Calculations on OH-terminated β-Ga2O3(010) (5.8 terminal and 5.8 bridging groups per nm²) after exchange of 8.7 OH groups per nm² for chlorine (surface unit cell of 1.37 nm²) with r2SCAN+rVV10 (remark: a rebuilt layer, which a real surface needn't reach) yield a mean q_Bader(Ga) before modification, lifted surface Ga bonded to 4 added Cl atoms of 1.95 e and a final mean Bader charge on lifted surface Ga with 4 bonds to added Cl of 1.66 e. With r2SCAN+rVV10, we obtain for HBr-modified wurtzite ZnO(10-10) (6.0 molecules/nm² adsorbed on the clean surface) (surface unit cell of 1.34 nm²) (remark: a rebuilt layer, which a real surface needn't reach) a mean q_Bader(Zn) before modification, lifted surface Zn bonded to 3 added Br atoms of 1.24 e and a final mean Bader charge on lifted surface Zn with 3 bonds to added Br of 1.07 e.